{"formula": "(100) crystal plane of beta-phase ZrF4, as a surface", "case": "reaction ZrH3* + F* + H2(g) → ZrH4* + HF(g) at a top Zr atom (originally bonded to 6 F), 1.54 nm² supercell", "xc": "RPBE//r2SCAN+rVV10", "remark": "not checked against measurements", "energy change on ligand uptake [eV]": 2.03}